First-principles data

GeSi5 in Imm2, -2.25% axial strain in the [010] direction
functional: PET-MAD-S 1.6 (machine-learned potential)
volume: 20.3 Å³/atom

La2PTe in R-3m
functional: HSE06
volume: 30.5 Å³/atom